Simulation summary

At the r²SCAN+rVV10 on rev-vdW-DF2 geometries level, an ordered monolayer of the phosphonic acid C4H11O3P (R-PO(OH)2 → RPO3* + H2, R = butyl) on adsorbate-free W(110) surface (4.72 molecules per nm², 1 per cell) (remark: not checked against measurements) shows a reaction energy per molecule (from the uncoated surface and the gas, negative if favourable) of -3.84 eV and a work function of the uncoated surface of 5.02 eV.
According to r²SCAN + harmonic transition-state theory, an additional O atom in a-WN (mean over cells, no tunneling) (remark: not checked against measurements; the glass itself settled at a site, which makes this unsure; one hop may have a higher saddle; an unconverged hop may be higher; mostly host atoms move at a saddle, so the prefactor is poor; leaves out a cell with no converged saddle; for H in metallic glasses such barriers are mostly above the measured ones; a learned potential made the glass; may be off by several orders of magnitude) has a log10 of the diffusivity in m²/s (25 °C) of -45.6, a log10 of the diffusivity in m²/s (100 °C) of -37.8 and a log10 of the diffusivity in m²/s (400 °C) of -23.9.
According to transition-state theory on rev-vdW-DF2//r²SCAN+rVV10, the reaction HfCl4 → HfCl3* + Cl* on Ir(111) (clean surface) (1.02 nm² cell, gas at 10 Pa) (remark: this method missed its lab check on sticking probabilities; the product can fall back, so it assumes a further step that takes 1 s) has a log10 of the net rate per site in s⁻¹, ignoring competing reactions (150 °C) of -3.2, a log10 of the net rate per site in s⁻¹, ignoring competing reactions (250 °C) of -2.4, a log10 of the net rate per site in s⁻¹, ignoring competing reactions (350 °C) of -2.3 and a log10 of the net rate per site in s⁻¹, ignoring competing reactions (450 °C) of -3.5.
At the r2SCAN level, an O atom (neighbours Zn at 1.89 Å (which has 4 O), Zn at 1.97 Å (5 O), In at 2.09 Å (6 O)) in amorphous InGaZnO4 (cooled at 270 K/ps) (defect-free, quenched sample 2) (remark: not checked against measurements; a learned potential made the glass) shows an initial-state O 1s binding-energy shift (relative to its element's mean in the defect-free film) of -0.46 eV.
At the DD-PBE0 + transition-state theory with r²SCAN prefactors level, oxygen vacancy in amorphous mixed In–Ga oxide, metal ratio In:Ga = 2:1 (mean over samples) (remark: a learned potential made the glass; not checked against measurements) shows a log10 of the defect's diffusivity in cm²/s (at 100 °C, Fermi level at the conduction band minimum, with trapping at charge 0) of -19.0, a log10 of the defect's diffusivity in cm²/s (at 200 °C, Fermi level at the conduction band minimum, with trapping at charge 0) of -15.2, a log10 of the defect's diffusivity in cm²/s (at 300 °C, Fermi level at the conduction band minimum, with trapping at charge 0) of -12.7 and a log10 of the defect's diffusivity in cm²/s (at 400 °C, Fermi level at the conduction band minimum, with trapping at charge 0) of -11.0.
According to PBEsol + Boltzmann transport, orthorhombic tricopper germanide (with the a axis shorter than b) (remark: the same calculation in r2SCAN missed its lab check) has a phonon-limited resistivity at 295 K (along a) of 6.04 μΩ cm, a phonon-limited resistivity at 295 K (along b) of 7.30 μΩ cm, a phonon-limited resistivity at 295 K (along c) of 9.27 μΩ cm and a phonon-limited resistivity at 295 K (averaged over directions) of 7.31 μΩ cm.
According to rev-vdW-DF2, AlBr adsorbed on Al-terminated Al3Ta(110) (remark: the surface itself rearranges; some starts fell apart, so it may be short-lived) has a zero-point energy change on adsorption of 0.04 eV, a work function change on adsorption (one adsorbate per 1.4 nm²) of 0.23 eV and a highest harmonic wavenumber of the adsorbate of 387 cm-1.
At the PBEsol (partly with r²SCAN force constants) + T-matrix and Boltzmann transport level, a substitutional Cr atom (Cr(Ge)) in germanium-I (charge -1, 3 unpaired electrons, no free-carrier scattering, 1e20 defects/cm³) (remark: the same calculation in r2SCAN missed its lab check on dopants that give free carriers; leaves out scattering by the defect's spin or reorientation; from a small supercell, whose images affect the defect strongly; the host's gap nearly or wholly closes in this functional) shows a lattice thermal conductivity at 300 K (with only the defect's mass change) of 48.8 W/(m K) and a lattice thermal conductivity at 300 K (with only the defect's force-constant change) of 19.6 W/(m K).
At the r2SCAN level, slip on (101) with slip vector [010] in PtGe (platinum monogermanide) [Pnma, orthorhombic] (between atomic planes 1.60 Å apart, axes b < a < c) (remark: not checked against measurements) shows a unstable stacking fault energy (relaxed only along the normal) of 657 mJ/m², a fraction of the slip at the energy's maximum (relaxed only along the normal) of 0.5 and a greatest restoring stress (relaxed only along the normal) of 6.60 GPa.
At the HSE06 on r²SCAN geometries level, an O atom (bonded to 4 In at 2.06 to 2.23 Å) in amorphous InZnO_x (In/Zn = 2/1) (defect-free, quenched sample 1) (remark: such values missed their lab check; a learned potential made the glass) shows a quadrupole coupling C_Q of ¹⁷O of -2.44 MHz.
At the rev-vdW-DF2 level, the surface reaction B2_ads → 2 B_ads at the Al/Ir-terminated (110) surface of IrAl (remark: not checked against measurements) shows a reaction energy (each species adsorbed separately) of -0.84 eV.
According to a mean-field microkinetic model on RPBE//rev-vdW-DF2 (worse than guessing on published processes), three-step thermal ALD of RhAl with RhH(PF3)4, Al(CH3)3 and H2 pulses, in that order, on RhAl(110) with mixed Al–Rh termination (doses: 10 Pa for 2 s then 100 Pa for 10 s then 100 Pa for 10 s, with 5 s purges) (remark: this model missed its lab check; growth from the precursor alone may be false; no growth of RhAl; that may be false, as this functional puts deposition too far uphill) has a net Al growth per cycle (200 °C) of 0.00 atoms/nm² and a net Rh growth per cycle (200 °C) of 0.00 atoms/nm².
According to RPBE on rescaled r²SCAN geometries, the Ta_Cu-B_i pair in Cu (copper) [Fm-3m, cubic] (108-site supercell, 2.16 Å apart, sharing 4 host neighbours, B beside 5 Cu) (remark: not checked against measurements; the lone B has another site of nearly the same energy) has a binding energy (positive if they attract) of 0.313 eV.
At the ωB97X-D3(BJ) level, gaseous IrH(CO)3⁻ (doublet, anion of: tricarbonylhydridoiridium) shows a lowest Hirshfeld spin population on one carbonyl ligand of 0.14 and a highest Hirshfeld spin population on one carbonyl ligand of 0.34.
At the r²SCAN-D4//PBE0-D3(BJ) level, the gas-phase reaction Ti(NEtMe)4 → TiH(NEtMe)3 + MeN=CHMe (remark: not checked against measurements) shows an activation enthalpy at 298 K (one step) of 178.7 kJ/mol.
According to CCSD(T)//ωB97X-D3(BJ), the gas-phase dissociative ionization e⁻ + SiH2(NHtBu) → SiH2 + NHtBu⁺ (rearranged) + 2 e⁻ (remark: not checked against measurements) has a thermochemical threshold energy at 0 K of 8.24 eV.
According to HSE06 on r²SCAN+rVV10 geometries, Ba-substituted polar orthorhombic ZrO2 with Ba on 3.12% of cation sites and 1.56% of the O sites vacant to compensate it ((111) film at +1% biaxial strain, one quasi-random Zr31BaO63 cell, uniform polarization reversal with the polar and spacer layers swapping roles) has a theoretical band gap (at the transition state) of 5.36 eV.
At the r²SCAN-D4//ωB97X-D3(BJ) level, the gas-phase dissociative ionization e⁻ + Hf(EtCp)(NMe2) → Hf(EtCp)⁺ + NMe2 + 2 e⁻ (remark: not checked against measurements; a ground state's spin is unsure) shows a thermochemical threshold energy at 0 K of 9.49 eV.
At the scalar-relativistic r²SCAN level, a single gas-phase pair of neutral Li and Sr atoms (lowest electronic state found, classical scattering by the repulsive part of the potential, by centre-of-mass energy) (remark: not checked against measurements) shows a momentum-transfer cross section (at 100 eV) of 2.15 Å², a momentum-transfer cross section (at 300 eV) of 1.03 Å², a momentum-transfer cross section (at 1000 eV) of 0.420 Å² and a momentum-transfer cross section (at 3000 eV) of 0.152 Å².
At the ωB97M(2)//PBE0-D3(BJ) level, the gas-phase reaction NbF5(PH3) → NbF5 + PH3 (remark: not checked against measurements) shows a bond dissociation enthalpy at 298 K of 50.8 kJ/mol.
According to r²SCAN+rVV10, the reaction N-H* + Ru(tmm)(CO)3 → N-Ru(CO)3(tmm·H)* (Ru(tmm)(CO)3 = tricarbonyl(trimethylenemethane)ruthenium) at a full inhibitor layer of benzotriazole (bound by benzotriazole + NH2* → C6H4N3* + NH3; 3.4 per nm²) on amorphous Si3N4 surface with 4.3 NH2 nm⁻² and 4.3 NH nm⁻² (1.16 nm² cell) (remark: not checked against measurements; a higher saddle may lie on the way; from a constrained structure, not a true saddle; its edge-sharing tetrahedra may be unusually reactive; one patch of a glass that a learned potential made; the slab has a lower form; the true top may be higher) has a transition-state energy (relative to the separated reactants) of 2.31 eV, an activation barrier (from the adsorbed state) of 2.92 eV and a shift of the transition-state energy by the inhibitor (inhibited less uninhibited surface, each at its best site) of 1.94 eV.
According to scalar-relativistic LDA, an isolated pair of neutral Cr and Se atoms (lowest electronic state found, head-on collision, by centre-of-mass energy) (remark: not checked against measurements) has a distance of closest approach (at 1000 eV) of 0.546 Å and a distance of closest approach (at 3000 eV) of 0.3836 Å.
At the harmonic transition-state theory on r²SCAN+rVV10//rev-vdW-DF2 level, chain-C6(ad) → CCCC(ad) + C2(ad) on rhodium (111) (chain-C6: a chain of bare carbon atoms) (remark: the same calculation in rev-vdW-DF2 missed its lab check on barriers; the slab's lower magnetic state isn't used) shows a log10 of the forward rate constant in s⁻¹ (200 °C) of -4.7, a log10 of the forward rate constant in s⁻¹ (300 °C) of -1.7, a log10 of the forward rate constant in s⁻¹ (400 °C) of 0.4 and a log10 of the backward rate constant in s⁻¹ (300 °C, per site at unit coverages) of 0.4.
At the PBE0-D3(BJ) level, the gas-phase reaction SiH2(NEt2)2 + NH3 → SiH2(NH2)(NEt2) + HNEt2 (remark: not checked against measurements) shows a reaction enthalpy at 298 K of 2.2 kJ/mol and a reaction entropy at 298 K and 1 bar of 35 J/(mol K).